Simulation summary

PBE0-D3(BJ) on r²SCAN+rVV10 geometries gives the reaction Sr-O + H2O → Sr-OH + H-O of one molecule with one Sr-O bond in SrTiO3 with an amorphous structure (at one 2.63 Å bond picked for a low transition state, with the attacked Sr bonded to 7 O, and the leaving O to 1 Ti and 3 Sr at angles of 90°, 118° and 145° to the bond) (remark: the same calculation in r2SCAN+rVV10 missed its lab check on reaction energies; a learned potential made the glass; other bonds change too; the search is unsure in glasses with a metal; the attacked bond doesn't fully break) an energy of the product minus that of the free molecule plus the empty glass of -1.12 eV.
PBE0-D3(BJ) on r²SCAN+rVV10 geometries gives the reaction Hf-O + CH3OH → Hf-OCH3 + H-O of one molecule with one Hf-O bond in HfO2 with an amorphous structure (at one 2.12 Å bond picked as typical, with the attacked Hf bonded to 6 O, and the leaving O to 4 Hf at angles of 89°, 102° and 137° to the bond) (remark: the same calculation in r2SCAN+rVV10 missed its lab check on reaction energies; a learned potential made the glass; other bonds change too; the search is unsure in glasses with a metal; the molecule falls apart with no barrier) an energy of the product minus that of the free molecule plus the empty glass of 3.28 eV.
optB88-vdW//rev-vdW-DF2 predicts that the reaction RuCl(CO)3* → RuCl(CO)2* + CO* on Ru/Si-terminated CsCl-type RuSi(110) (remark: this method puts whole depositions too far uphill) has an energy change of the surface reaction, each species adsorbed on its own of -0.43 eV.
rev-vdW-DF2//r²SCAN+rVV10 gives the reaction SiH2(g) → SiH2* (addition to dangling bonds; the Si atom bridges the two sites) at two neighbouring rebonded atoms at a step's foot (bare Si and bare Si) on clean Si(001)-(2×1) terraces separated by rebonded SB steps (4.73 nm² cell) (remark: not checked against measurements; a structure isn't fully relaxed; its electronic state is in doubt; the steps were kept buckled, though a level form with spins is lower in some methods) an overall reaction energy, from the separated reactants to the product of -3.58 eV.
optB88-vdW//rev-vdW-DF2 gives the decomposition of surface-bound CH2NH2 to surface-bound CH2NH and hydrogen adatom on Rh(111) (remark: not checked against measurements) an energy change of the surface reaction, each species adsorbed on its own of 0.13 eV.
r²SCAN+rVV10 gives the reaction O-[C3H9Si]* + Ru(EtCp)2 → O-Ru(EtCp)* + [C3H9Si]EtCp (Ru(EtCp)2 = bis(ethylcyclopentadienyl)ruthenium) at a full inhibitor layer of (dimethylamino)trimethylsilane (bound by SiMe3(NMe2) + H* → SiC3H9* + C2H7N; 2.5 per nm²), less one molecule per cell, on low-cristobalite SiO2(101) carrying 4.9 single (non-geminal) silanols per nm² (1.63 nm² cell) (remark: not checked against measurements) an energy change of reaction from isolated reactants to adsorbed products of 2.47 eV.
optB88-vdW//rev-vdW-DF2 predicts that the dissociation of Al(N(CH3)2)2I* into Al(N(CH3)2)2* and I* on Al-terminated θ-CuAl2(001) (remark: this method puts whole depositions too far uphill) has an energy change of the surface reaction, each species adsorbed on its own of 0.33 eV.
optB88-vdW//r²SCAN+rVV10 predicts that the reaction HfCl4 → HfCl3* + Cl* at a full inhibitor layer of butanethiol (bound by BuSH → C4H9S* + ½ H2; 5.6 per nm²) on TiN(100) (clean surface) (1.78 nm² cell) (remark: not checked against measurements; other bonds change too; the inhibitors move aside, over an unknown barrier; the reference layer relaxed to a lower form) has an energy change of reaction from isolated reactants to adsorbed products of 0.70 eV.
optB88-vdW//rev-vdW-DF2 predicts that the reaction Pt(CH3)2(cod)* → Pt(cyclo[CH2CH2CHCHCH2CHCHCH])(CH3)2* + H* on Si-terminated PtSi(011) (axes b < a < c) (cod: 1,5-cyclooctadiene) (remark: this method puts whole depositions too far uphill) has an energy change of the surface reaction, each species adsorbed on its own of -0.45 eV.
optB88-vdW//r²SCAN+rVV10 gives the reaction MoO2(acac)2 → MoO(acac)2* + O* (MoO2(acac)2 = bis(acetylacetonato)dioxomolybdenum) at a full inhibitor layer of acetic acid (bound by AcOH → C2H3O* + O* + ½ H2; 3.9 per nm²) on bare Mo(110) (1.54 nm² cell) (remark: not checked against measurements; other bonds change too) an energy change of reaction from isolated reactants to adsorbed products of -3.10 eV.
r²SCAN+rVV10 gives the reaction Ru(tmm)(CO)3 → C7H5O3Ru* + H* (by C-H scission; Ru(tmm)(CO)3 = tricarbonyl(trimethylenemethane)ruthenium) at a full inhibitor layer of acetylacetone (enol) (bound by Hacac → C5H7O2* + ½ H2; 2.7 per nm²) on clean (110) surface of tungsten (1.48 nm² cell) (remark: not checked against measurements) an energy change of reaction from isolated reactants to adsorbed products of 1.24 eV.
rev-vdW-DF2 gives C2H5* → CH3* + CH2* on Ru(0001) (remark: not checked against measurements) an energy change of the surface reaction, each species adsorbed on its own of -0.36 eV.
rev-vdW-DF2 gives TiI3* dissociation into TiI2* and I* on the Si-terminated C49-TiSi2(021) surface (a < c < b) (remark: this method puts whole depositions too far uphill) an energy change of the surface reaction, each species adsorbed on its own of -0.39 eV.
rev-vdW-DF2//r²SCAN+rVV10 gives the reaction [I]* + HfCl4 → Cl* + [I]HfCl3 at a full inhibitor layer of iodoethane (bound by EtI → C2H5* + I*; 2.7 per nm²) on clean (111) surface of copper (1.48 nm² cell) (remark: not checked against measurements) a reaction energy from the separated reactants to the separated products of 0.99 eV.
r²SCAN+rVV10 gives the etch step *PtF2 + *F → PtF3(g) (the Pt is an adatom, and takes F from the terrace) on Pt(111) + 3.7 F nm⁻² (terrace) (1.07 nm² cell) (remark: not checked against measurements; its electronic state is in doubt) a reaction energy with the products still adsorbed of -0.22 eV.
r²SCAN+rVV10//rev-vdW-DF2 gives the CH3CH2CH3* → CH3CHCH3* + H* step on the Al-terminated γ-TiAl(110) slab (remark: not checked against measurements; the slab's lower magnetic state isn't used) an energy change of the surface reaction, each species adsorbed on its own of 0.22 eV.
r²SCAN+rVV10 predicts that the reaction BH2* → BH* + H* (decomposition of an adsorbed fragment; the group's H moves to a surface Si atom that is three or more bonds from its site, and its B atom bonds to a surface Si atom that is two bonds from its site) at the two atoms of one dimer (Si-BH2 and Si-H) on otherwise clean (2×1)-Si(001) with a lone Ge atom right below the active site (2.36 nm² cell) (remark: not checked against measurements; the path was followed in a higher electronic state; the surface rearranged as it relaxed) has an energy of the products relative to the reactants of -0.62 eV.
optB88-vdW//rev-vdW-DF2 predicts that the surface reaction Al(N(CH3)2)2I(ads) → Al(N(CH3)2)2(ads) + I(ads) on Al3Ta(110) with Al termination (remark: this method puts whole depositions too far uphill) has an energy change of the surface reaction, each species adsorbed on its own of 0.52 eV.
r²SCAN+rVV10//rev-vdW-DF2 predicts that the reaction between adsorbed Sc(CH3CH(CH2)CH3)Cl2 and adsorbed atomic hydrogen giving adsorbed ScCl2 and CH3CH(CH3)CH3 on the (111) surface of Al3Sc terminated by aluminum and scandium (remark: this method puts whole depositions too far uphill) has an energy change of the surface reaction, each species adsorbed on its own of 0.04 eV.
HSE06-D3(BJ)//r²SCAN+rVV10 predicts that the etch step (*N)2SiF2 + HF(g) + NH3(g) → (*N)SiF3 + *NH + NH3(g) (HF breaking the Si-N back bond, with NH3 as the proton's relay; once the site has reacted with 1 HF) on non-crystalline Si3N4 with surface concentrations [NH2] = 4.3 nm⁻² and [NH] = 4.3 nm⁻² (at the Si that starts bonded to F at 1.59, F at 1.61, N at 1.73 and N at 1.75 Å, whose 1.75 Å bond breaks, 1.16 nm² cell) (remark: not checked against measurements; its edge-sharing tetrahedra may be unusually reactive; one patch of a glass that a learned potential made; one site of one small amorphous model; the surface is metastable, as it has a lower form) has a reaction energy from separated reactants to separated products of -1.29 eV, a final-state energy relative to the separated reactants (products still adsorbed) of -1.72 eV and a desorption energy E_des of the volatile product of 0.44 eV.
RPBE//rev-vdW-DF2 predicts that the reaction of adsorbed IrF6 with adsorbed H to give adsorbed IrF5 and HF on silicon-terminated IrSi(011) (lattice constants b < a < c) (remark: this method puts whole depositions too far uphill) has an energy change of the surface reaction, each species adsorbed on its own of -0.75 eV.
rev-vdW-DF2 on r²SCAN+rVV10 geometries predicts that the reaction Si-CH3 + NH3 → Si-NH2 + CH4 of one molecule with one Si-CH3 bond in Si40C44H60 model of a-SiC:H at 42 at% H (at one 1.89 Å bond picked as typical, with the attacked Si bonded to 4 C, and the leaving C to 3 H and 1 Si at angles of 111°, 111° and 112° to the bond) (remark: the same calculation in r2SCAN+rVV10 missed its lab check on reaction energies; the glass is a bond-switching model) has a ΔEr (free gas + empty glass → reacted glass + free gaseous byproduct, < 0 if favorable) of -0.67 eV.
r²SCAN on r²SCAN+rVV10 geometries gives the reaction Si-O + NH3 → Si-NH2 + H-O of one molecule with one Si-O bond in carbon-doped oxide (SiCOH) with one CH3 per Si (amorphous Si22C22O33H66 model) (at one 1.65 Å bond picked for a low transition state and for a low product, with the attacked Si bonded to 3 O and 1 C, and the leaving O to 2 Si at an angle of 128° to the bond) (remark: the same calculation in r2SCAN+rVV10 missed its lab check on reaction energies; the glass is a bond-switching model) an energy of the product minus that of the free molecule plus the empty glass of 0.06 eV.
rev-vdW-DF2 predicts that the formation of CH3CCH* and H* from adsorbed CH3CHCH on (010)-oriented ScSi with Sc/Si surface termination (Miller indices for c < a < b) (remark: not checked against measurements; the program warned about an electronic state) has an energy change of the surface reaction, each species adsorbed on its own of 0.23 eV.
r²SCAN+rVV10//rev-vdW-DF2 gives the reaction C6H6* → cyclo[CCHCHCHCHCH]* + H* on Si-terminated Mo3Si(110) (remark: not checked against measurements) an energy change of the surface reaction, each species adsorbed on its own of 0.20 eV.
rev-vdW-DF2 gives the AlH3I + TiI3 → TiHI3 + AlH2I reaction with all species adsorbed on Al-terminated Al3Ti(110) (remark: this method puts whole depositions too far uphill) an energy change of the surface reaction, each species adsorbed on its own of -0.37 eV.
r²SCAN+rVV10//rev-vdW-DF2 predicts that the reaction cyclo[CH2CH2CHCHCH]* → CpH* + H* on Si-terminated HfSi(210) (axes b < c < a) (remark: not checked against measurements) has an energy change of the surface reaction, each species adsorbed on its own of 0.05 eV.
optB88-vdW//rev-vdW-DF2 gives the reaction Ir(EtCp)(chd)* → Ir(cyclo[CH2CHCHCHCHCH])(EtCp)* + H* on Ir(111) (chd: 1,3-cyclohexadiene) (remark: this method puts whole depositions too far uphill) an energy change of the surface reaction, each species adsorbed on its own of -2.51 eV.
RPBE//rev-vdW-DF2 gives the step Ir(c-CCHCHCHCH)(CO)2(ad) → Ir(CO)2(ad) + c-CCHCHCHCH(ad) at the Al/Ir-terminated (110) face of IrAl (remark: this method puts whole depositions too far uphill) an energy change of the surface reaction, each species adsorbed on its own of 0.29 eV.
rev-vdW-DF2 gives the decomposition of chemisorbed or physisorbed CO2 to surface-bound CO and O on Ni/Si-terminated NiSi(111) (remark: not checked against measurements) an energy change of the surface reaction, each species adsorbed on its own of -0.64 eV.
RPBE//rev-vdW-DF2 predicts that the reaction MoCl2* + H* → MoCl* + HCl* on Mo/Si-terminated tetragonal MoSi2(110) (remark: this method puts whole depositions too far uphill) has an energy change of the surface reaction, each species adsorbed on its own of 1.45 eV.
HSE06-D3(BJ)//r²SCAN+rVV10 gives the reaction H* + H* → H2(g) (recombinative desorption) at the two atoms of one dimer (Ge-H and Ge-H) on otherwise uncovered Ge0.875Sn0.125(001)-2×1, commensurate with the germanium lattice at −1.9% strain (2.56 nm² cell) (remark: not checked against measurements; one random arrangement of the alloy; other bonds change too; the surface rearranged as it relaxed) a ΔE_rxn (separated products) of 1.16 eV, a ΔEr to the adsorbed product state, prior to desorption of 1.07 eV and an energy of desorption of the gaseous product of 0.09 eV.